{"compound": "Mg3HgSe4", "space_group": "P-43m, #215", "system": "Sb_Se defect, 1 out of 16", "method": "DFT-r2SCAN", "a [Å]": 6.038, "⟨d⟩ from the doped site to its 4 NNs [Å]": 2.776, "per-atom volume change ΔV/V0 [%]": 1.782}
{"compound": "Mg2Pd2In3", "space_group": "C2/m, #12", "system": "(110) slab, 7.8 Å thick film", "method": "r²SCAN+SOC", "remark": "doubtful: it includes the strain energy of another functional's geometry", "surface energy [J m⁻²]": 0.81}
{"compound": "CaNbO3", "space_group": "R-3m, #166", "method": "PBEsol+DMFT", "computed bandgap energy [eV]": 0.00}
{"compound": "TaMoAs2", "space_group": "P-3m1, #164", "system": "Nb_Mo defect, 1 out of 9", "method": "DFT-r2SCAN", "substitutional energy [eV]": -1.07}
{"compound": "ScZrPtPd", "space_group": "F-43m", "method": "DFT-PBEsol", "volume per atom [Å³ per atom]": 17.8}
{"compound": "Sb2S3", "space_group": "P-1", "system": "Si substituting for Sb (site 3 of 4), 1 in 16", "method": "rVV10", "substitutional energy [eV]": 0.40}
{"compound": "LiPdH", "space_group": "P4/mmm, #123", "system": "(110) slab, 3.9 Å thick film", "method": "DFT-PBEsol", "density of states N(E) averaged over approximately EF ± 0.2 eV [states/eV per atom]": 0.147}
{"compound": "PtPdTe3Se", "space_group": "P3m1, #156", "system": "2D sheet, number of layers: 1", "method": "r²SCAN+D3(BJ)", "remark": "doubtful", "vacuum work function [eV]": 5.29}